Zn_Ag in monoclinic AgIBr2 in #12 (1/8 substitution) was studied in hybrid DFT (HSE06), where its theoretical widest gap in the density of states around E_F equals 0.786 eV and its theoretical highest occupied to lowest unoccupied eigenvalue gap equals 0.000 eV.
When bulk ZrN (NaCl type, Fm-3m) is measured, the band gap is 0 eV (a metal, no gap). Within MVS, rock-salt zirconium nitride(110) in #225 (t_film = 9.7 Å) is found to have a theoretical energy band gap of 0.00 eV.